α-quartz SiO2 (P3221), B on Si's site, charge 0, spin 1/2, about C1 symmetry, nucleus: O with 1 Si at 1.66 Å, with the most spin / r2SCAN on HSE06 geometries (remark: in a test radical the isotropic part was over 25% off the all-electron value) / isotropic ¹⁷O HFCC -93.9 MHz / ¹⁷O anisotropic hfi parameter (A∥ − a)/2 -132 MHz
amorphous InGaZnO<sub>4</sub> cooled from the melt at 270 K/ps, O atom (bonded to 1 Ga and 3 Zn; 3.47 Å from the defect) at interstitial H (charge -1; as a hydroxyl; nearest metals Zn at 2.4 Å, Ga at 2.4 Å, Ga at 2.5 Å, In at 2.7 Å and Zn at 2.7 Å) / LAK on r2SCAN geometries (remark: such values missed their lab check; a learned potential made the glass; the structure isn't a minimum in HSE06; it may ionize in a larger cell; metals trap two of the electrons, and in HSE06 such forms are almost never as stable as charge +1) / ¹⁷O quadrupolar coupling constant C_Q 2.03 MHz
SnF<sub>4</sub>(001) facet, reaction Sn* + 4 F* + Al(CH3)3(g) → Sn vacancy + SnF3(CH3)(g) + AlF(CH3)2(g) at a top Sn atom (originally bonded to 6 F), 1.65 nm² supercell / RPBE//r2SCAN+rVV10 (remark: r2SCAN+rVV10 missed its lab check on which materials etch) / ΔE<sub>overall</sub> per atom removed -0.33 eV
SiH<sub>3</sub>_ads → SiH<sub>2</sub>_ads + H_ads on silicon-terminated NiSi<sub>2</sub>(111) / optB88-vdW//rev-vdW-DF2 (remark: not checked against measurements) / ΔE<sub>rxn</sub> (species adsorbed separately) 0.12 eV